Calculated properties

Crystal  Space group  Case  Theory  Remark  Result
Al4N3P  Cmc2_1, orthorhombic  point defect C(N) (site 1 of 2), 1 in 18  PBEsol  -  net spin moment of the cell 0.999 μB; largest spin moment on one atom 0.276 μB
pyrite-type lead(IV) oxide  -  point defect Zn(Pb), 1 in 8  r²SCAN+rVV10  -  net spin moment of the cell 2.031 μB; largest spin moment on one atom 0.266 μB
Zr3HfO8  C222, orthorhombic  point defect Nb(Zr) (site 1 of 2), 1 in 12  AM05  doubtful: the moment doesn't fit the electron count, so bands are partly filled on this k-mesh  net spin moment of the cell 0.780 μB; largest spin moment on one atom 0.511 μB
Ba3Si6N2O12  P-3  C substituting for N, 1 in 4  WC  -  net spin moment of the cell 1 μB; largest spin moment on one atom 0.672 μB
fergusonite LuNbO4  C2/c  Br substituting for O (4-fold site), 1 in 16  SCAN+rVV10  -  net spin moment of the cell 1 μB; largest spin moment on one atom 0.703 μB
silver aluminum oxide  P6_3/mmc, hexagonal  point defect Fe(Al), 1 in 8  r2SCAN  -  net spin moment of the cell 5 μB; largest spin moment on one atom 4.039 μB
indium niobate  Pnc2, orthorhombic  neutral point defect Nb(i), 24-atom cell  r2SCAN  -  net spin moment of the cell 1 μB; largest spin moment on one atom 0.302 μB
Ba4SeTe3  Cmmm, orthorhombic  neutral point defect Va(Te) (site 2 of 2), 32-atom cell  PBEsol  doubtful: the moment doesn't fit the electron count, so bands are partly filled on this k-mesh  net spin moment of the cell 1.219 μB; largest spin moment on one atom 0.030 μB
Sc2CrIr5B2  P4/mbm  O substituting for B, 1 in 8  HSE06  -  net spin moment of the cell 11.03 μB; largest spin moment on one atom 2.979 μB
aluminium sulfide  I4_1md, tetragonal  neutral point defect Va(Al), 40-atom cell  PBEsol+SOC  -  net spin moment of the cell 1.001 μB; largest spin moment on one atom 0.284 μB; largest orbital moment on one atom, in size 0.000 μB
ZnCdS2  Pmm2, orthorhombic  neutral point defect Va(Cd) (site 2 of 2), 24-atom cell  r2SCAN  doubtful: the moment doesn't fit the electron count, so bands are partly filled on this k-mesh  net spin moment of the cell 1.681 μB; largest spin moment on one atom 0.315 μB
Pb2AgClBr4  C2/m, monoclinic  point defect In(Pb), 1 in 6  LAK  -  net spin moment of the cell 1 μB; largest spin moment on one atom 0.357 μB
Mn3Cs2Te4  Ibam, orthorhombic  neutral point defect Va(Cs), 36-atom cell  HSE06  not the ground state  net spin moment of the cell 59 μB; largest spin moment on one atom 4.504 μB
thallium tin trichloride  R3c, rhombohedral  neutral point defect Va(Tl), 30-atom cell  PBEsol  doubtful: the moment doesn't fit the electron count, so bands are partly filled on this k-mesh  net spin moment of the cell 0.556 μB; largest spin moment on one atom 0.107 μB
K2RbSbBr6  R3, rhombohedral  point defect O(Br) (site 2 of 2), 1 in 18  r2SCAN  -  net spin moment of the cell 1.001 μB; largest spin moment on one atom 0.211 μB
NaLiSiH6  P312  neutral Li-on-Si antisite, 72-atom cell  MS0  doubtful  net spin moment of the cell 0.296 μB; largest spin moment on one atom 0.010 μB